Simulation summary

Calculations on a (001) film of TaNb2 (approx. thickness 10 Å, V instead of the outermost Nb) with LDA yield an electronic DOS in a window of about ±0.2 eV centered on the Fermi energy of 1.285 states/eV per atom.
With GAM, we obtain for a sheet of Hf3VTe8 (R-3m) (1 layer) an electronic DOS in a window of about ±0.2 eV centered on the Fermi energy of 0.467 states/eV per atom and a spin polarization around the Fermi energy of 62.64 %.